AlAs3In2 (P3m1) was studied in PET-MAD-S 1.6 (machine-learned potential), where its mean atomic volume equals 26.5 A^3/atom.